Computed values

rhombohedral Hf$_6$NO [R$\bar{3}$, #148]
functional: PBEsol
volume: 17 Å³/atom